Simulation summary

With PBEsol, we obtain for the (100) facet of Zn₂Cd₃Te₅ (I4̄m2) (6.7-Å-thick slab) an E_surf of 0.31 J/m².